DFT results

Crystal	Case	Functional	Remark	Result
gas-phase reaction SiCl4 + NH3 → SiCl3(NH2) + HCl	-	PBE0-D3(BJ)	-	transition-state imaginary wavenumber (magnitude) 201 cm-1; internuclear distance of the partially broken N-H bond in the activated complex 1.106 angstrom; internuclear distance of the partially broken Si-Cl bond in the activated complex 2.879 angstrom; interatomic distance between chlorine and hydrogen in the transition state, for the bond that forms 1.776 angstrom; interatomic distance between silicon and nitrogen in the transition state, for the bond that forms 1.830 angstrom
YF3(010)	reaction Y* + F* + H2(g) → YH* + HF(g) at a top Y atom (originally bonded to 8 F), 1.66 nm² cell	ωB97M-V//r2SCAN+rVV10	not checked against measurements	reaction energy of ligand uptake 2.40 eV